Simulation summary

Q: What does HSE06 ΔSCF on r²SCAN+rVV10 geometries give for a surface Hf atom (bonded to 6 O; 1.2 Å below the surface's top heavy atom; one of 4 alike) of HfO₂(001) (monoclinic, hydroxylated, bridging OH at 7.6 nm⁻²) (remark: its lab check passed, but had no case like this; its calibration, in a metal, may not carry over; less sure for a transition metal in a compound)?
A: The Hf 4f7/2 binding energy (referenced to the vacuum level, calibrated to one measured line) is 21.38 eV.

Q: What does r²SCAN ΔSCF on r²SCAN+rVV10 geometries give for a Hf atom (in HfI3; bonded to 3 I, and to 2 O of the surface) of the adsorbed product of the step O-H* + HfI4 → O-HfI3* + HI on (101) surface of α-cristobalite SiO₂ with a single-silanol density of 4.9 nm⁻² (θ = 0.61 nm⁻²) (remark: its lab check passed, but had no case like this; its calibration, in a metal, may not carry over; the product may have lower forms; less sure for a transition metal in a compound)?
A: The Hf 4f7/2 binding energy (referenced to the vacuum level of the adsorbate-free surface, calibrated to one measured line) is 22.85 eV.